When the reactant adduct in the vapor-phase ligand-exchange step CuCl + Zn(C2H5)2 → Cu(C2H5) + Zn(C2H5)Cl (calculated as a singlet) is calculated with PBE0-D3(BJ)//ωB97X-D3(BJ) (remark: not checked against measurements), the 298 K enthalpy referenced to the isolated reactants is -136.9 kJ mol⁻¹.

When the product complex of the gas-phase protolysis IrCp(CO)2 + N2H4 → Ir(NH2NH)(CO)2 + CpH (calculated as a singlet) is calculated with PBE0-D3(BJ)//ωB97X-D3(BJ) (remark: not checked against measurements), the 298 K enthalpy referenced to the isolated reactants is 65.1 kJ mol⁻¹.

We ran r2SCAN-D4//ωB97X-D3(BJ) on the reactant-complex minimum on the gas-phase potential energy surface for HfCl4 + Si(NH2)4 → Hf(NHSi(NH2)3)Cl3 + HCl (singlet; second reactant: a molecular model of an amino group; surface modeled: silicon nitride) (remark: not checked against measurements) and found that its 298 K enthalpy referenced to the isolated reactants is -148.2 kJ mol⁻¹.

We ran r2SCAN-D4//ωB97X-D3(BJ) on the product complex of the gas-phase reaction RuCp2 + SiF(OSiH3)3 → RuCpF + Si(OSiH3)3(cyclo[CHCHCHCHCH]) (singlet; second reactant: a molecular model of a fluoride; surface modeled: silica) (remark: not checked against measurements) and found that its 298 K enthalpy referenced to the isolated reactants is 188.8 kJ mol⁻¹.

When the reactant complex of the gas-phase abstraction Rh(Me-amd)(CO)2 + OH → Rh(CH3NC(CH2)NCH3)(CO)2 + H2O (doublet; Me-amd: N,N'-dimethylacetamidinate) is calculated with PBE0-D3(BJ)//ωB97X-D3(BJ) (remark: not checked against measurements), the 298 K enthalpy referenced to the isolated reactants is -103.2 kJ mol⁻¹.

We ran PW6B95-D3(BJ)//ωB97X-D3(BJ) on the product complex of the gas-phase ligand exchange InF3 + BH3 → InHF2 + BH2F (singlet) (remark: not checked against measurements) and found that its 298 K enthalpy referenced to the isolated reactants is -240.9 kJ mol⁻¹.

We ran PBE0-D3(BJ)//ωB97X-D3(BJ) on the reactant complex of the gas-phase reaction Si(CH3)3(OCH3) + Si(NH2)(OSiH3)3 → Si(CH3)3(NHSi(OSiH3)3) + CH3OH (singlet; second reactant: a molecular model of an amino group on oxide; surface modeled: silicon oxynitride) (remark: not checked against measurements) and found that its 298 K enthalpy referenced to the isolated reactants is -31.1 kJ mol⁻¹.

We ran PBE0-D3(BJ)//ωB97X-D3(BJ) on the reactant complex of the gas-phase abstraction Ni(tmeda)Cl2 + CH3 → Ni(CH3N(CH2)CH2CH2N(CH3)CH3)Cl2 + CH4 (doublet; tmeda: tetramethylethylenediamine) (remark: not checked against measurements; spin-contaminated) and found that its 298 K enthalpy referenced to the isolated reactants is -53.4 kJ mol⁻¹.

When the encounter complex of Al(CH3)2Cl and (CH3)2NNH2 in the gas-phase protolysis yielding Al(CH3N(CH3)NH)(CH3)2 and HCl (calculated as a singlet) is calculated with PBE0-D3(BJ)//ωB97X-D3(BJ) (remark: not checked against measurements), the 298 K enthalpy referenced to the isolated reactants is -129.7 kJ mol⁻¹.

When a ligand-exchange intermediate for WOF4(g) + Al(CH3)3(g) → WO(CH3)F3(g) + Al(CH3)2F(g) (total spin 0, having both the existing and the new bonds) is calculated with PBE0-D3(BJ)//ωB97X-D3(BJ) (ωB97X-V for some structures) (remark: not checked against measurements), the 298 K enthalpy referenced to the isolated reactants is -67.7 kJ mol⁻¹.

When the reactant complex of the gas-phase reaction HfCpCl3 + cyclo[NHSiH2NHSiH2] → Hf(NHSiH2NHSiH2Cl)CpCl2 (singlet; second reactant: a molecular model of a silazane ring of two Si; surface modeled: silicon nitride) is calculated with r2SCAN-D4//ωB97X-D3(BJ) (remark: not checked against measurements; a structure keeps a stray imaginary mode), the 298 K enthalpy referenced to the isolated reactants is -52.8 kJ mol⁻¹.

When the product complex for the gas-phase protonolysis reaction WF6 + H2O2 → W(OOH)F5 + HF (calculated as a singlet) is calculated with r2SCAN-D4//ωB97X-D3(BJ) (remark: not checked against measurements), the 298 K enthalpy referenced to the isolated reactants is -25.5 kJ mol⁻¹.

When the reactant complex of the gas-phase reaction Ru(EtCp)(dmpd) + Si(OH)4 → Ru(OSi(OH)3)(dmpd) + EtCpH (singlet; second reactant: a molecular model of a silanol, in a model with no Si-H; surface modeled: silica; EtCpH: 1-ethylcyclopentadiene, dmpd: 2,4-dimethylpentadienyl) is calculated with PW6B95-D3(BJ)//ωB97X-D3(BJ) (remark: not checked against measurements), the 298 K enthalpy referenced to the isolated reactants is -39.4 kJ mol⁻¹.

When the reactant adduct in the vapor-phase ligand-exchange step MoOF4 + SiH(CH3)3 → MoH(O)F3 + SiF(CH3)3 (calculated as a singlet) is calculated with PW6B95-D3(BJ)//ωB97X-D3(BJ) (remark: not checked against measurements), the 298 K enthalpy referenced to the isolated reactants is -33.7 kJ mol⁻¹.

When the entrance-channel complex of the gas-phase MoCl4 + SiH2Cl2 → Mo(SiHCl2)Cl3 + HCl silylation (S = 1) is calculated with r2SCAN-D4//ωB97X-D3(BJ) (remark: not checked against measurements), the 298 K enthalpy referenced to the isolated reactants is -10.6 kJ mol⁻¹.

We ran r2SCAN-D4//ωB97X-D3(BJ) on the NbBr4Cl···Al(CH3)2Br product complex formed by gas-phase ligand exchange between NbBr5 and Al(CH3)2Cl (calculated as a singlet) (remark: not checked against measurements) and found that its 298 K enthalpy referenced to the isolated reactants is -77.2 kJ mol⁻¹.

We ran ωB97M-V//ωB97X-D3(BJ) on the reactant complex of the gas-phase protolysis MoH2Cp2 + HCOOH → MoH(HCOO)Cp2 + H2 (singlet) (remark: not checked against measurements) and found that its 298 K enthalpy referenced to the isolated reactants is -39.3 kJ mol⁻¹.

We ran PBE0-D3(BJ)//ωB97X-D3(BJ) on the product complex of the gas-phase abstraction AlH(CH3)2 + NH2 → AlH(CH2)(CH3) + NH3 (doublet) (remark: not checked against measurements) and found that its 298 K enthalpy referenced to the isolated reactants is -136.1 kJ mol⁻¹.

When the reactant adduct in the vapor-phase ligand-exchange step Rh(CH2CHCH2)(CO)2 + Zn(C2H5)2 → Rh(C2H5)(CO)2 + Zn(CH2CHCH2)(C2H5) (calculated as a singlet) is calculated with r2SCAN-D4//ωB97X-D3(BJ) (remark: not checked against measurements), the 298 K enthalpy referenced to the isolated reactants is -35.9 kJ mol⁻¹.

We ran PBE0-D3(BJ)//ωB97X-D3(BJ) on an intermediate in the oxidative addition reaction CuCl + SiH2Cl2 → Cu(SiH2Cl)Cl2 in the gas phase (multiplicity 1, old and new bonds coexisting, off-pathway) (remark: not checked against measurements) and found that its 298 K enthalpy referenced to the isolated reactants is -87.7 kJ mol⁻¹.

We ran ωB97M-V//ωB97X-D3(BJ) on the reactant complex of the gas-phase abstraction Co(tmeda)Cl2 + H → Co(tmeda)Cl + HCl (triplet; tmeda: tetramethylethylenediamine) (remark: not checked against measurements) and found that its 298 K enthalpy referenced to the isolated reactants is -81.9 kJ mol⁻¹.

We ran PBE0-D3(BJ)//ωB97X-D3(BJ) on the WH(O)F3···SiH3SiH2F product complex formed by gas-phase ligand exchange between WOF4 and Si2H6 (calculated as a singlet) (remark: not checked against measurements) and found that its 298 K enthalpy referenced to the isolated reactants is -10.4 kJ mol⁻¹.

We ran ωB97M-V//ωB97X-D3(BJ) on the reactant complex of the gas-phase protolysis Si(CH3)3(N(CH3)2) + HCOOH → Si(CH3)3(OCHO) + HN(CH3)2 (calculated as a singlet) (remark: not checked against measurements) and found that its 298 K enthalpy referenced to the isolated reactants is -48.2 kJ mol⁻¹.

When an intermediate of the gas-phase silylation Ir(acac)(CO)2 + SiH2Cl2 → Ir(SiHCl2)(CO)2 + Hacac (singlet, whose only reacting bonds are the old Ir-O and the new Ir-Si; Hacac: acetylacetone (enol), acac: acetylacetonate) is calculated with ωB97M-V//ωB97X-D3(BJ) (remark: not checked against measurements), the 298 K enthalpy referenced to the isolated reactants is -62.1 kJ mol⁻¹.